Crystal & Symmetry & Case & Functional & Result \\
\hline
scandium nitride (ScN) & No. 225 & [111] tensile deformation with full transverse and shear relaxation & RPBE & true stress at 1% tensile strain 3.75 GPa; true stress at 2.5% tensile strain 9.42 GPa; true stress at 5% tensile strain 18.7 GPa; true stress at 7.5% tensile strain 27.5 GPa \\
Mo & No. 229 & ordered substitutional alloy with Fe occupying 1/16 of the Mo sites, neutral Mo₁₅Fe supercell, space group Pm-3m, uniaxial tension along [100], transverse stresses relaxed & r²SCAN & true stress at 1% tensile strain 3.67 GPa; true stress at 2.5% tensile strain 8.72 GPa; true stress at 5% tensile strain 16.1 GPa; true stress at 7.5% tensile strain 22.0 GPa; true stress at 10% tensile strain 26.3 GPa; true stress at 11.2% tensile strain 27.4 GPa \\
aluminum nitride (AlN) & No. 216 & [111] tensile deformation with full transverse and shear relaxation & GGA-PBEsol & true stress at 1% tensile strain 4.14 GPa; true stress at 2.5% tensile strain 10.2 GPa; true stress at 5% tensile strain 19.7 GPa; true stress at 7.5% tensile strain 28.2 GPa; true stress at 10% tensile strain 35.2 GPa; true stress at 12.5% tensile strain 39.9 GPa \\